bilayer MgMoTeO6 / r²SCAN+rVV10 / work of separation 0.514 J/m² / shear stiffness 47.9 GPa/nm / gap between the layers' outermost nuclei 1.274 Å
largely disordered ReTl gate on ZrO2, with 4.5 O/nm² at the interface / r2SCAN meta-GGA (remark: a learned potential made the glass) / work function of the parted electrode 4.375 eV
tetragonal PbTiO3(100) deposited on PtF4(100) / r²SCAN+rVV10 / work of separation 1.09 J/m² / shortest distance across 1.77 Å / interface dipole -4.50 eV
monolayer PbI2 on W(100) / r²SCAN+rVV10 (remark: the sheet didn't stay whole) / unrelaxed work of separation 2.794 J/m² / spacing 2.413 Å / work function of the contact 4.212 eV / change of vacuum level on adding the sheet 0.353 eV
Al(001) on WO3(010) (monoclinic tungsten trioxide structure) / r²SCAN+rVV10 (remark: this method failed its lab check) / work of separation 1.56 J/m² / work of adhesion (at most twice the metal's surface energy) 1.56 J/m² / contact angle 72 degrees
Rb2Te(111) deposited on rhombohedral Ga2O3(0001) / r²SCAN+rVV10 / work of separation 0.58 J/m² / shortest distance across 2.59 Å / interface dipole -1.20 eV
CaZrO3(010) deposited on Au(100) / r²SCAN+rVV10 (remark: this method missed its lab check) / static permittivity of the film's bulk crystal along the normal 49.4 / electronic permittivity of the film's bulk crystal along the normal 4.23
Cu(111) on Zr-ended SrZrO3(101) (orthorhombic perovskite structure) / r²SCAN+rVV10 with HSE06 band edges / electron barrier 1.91 eV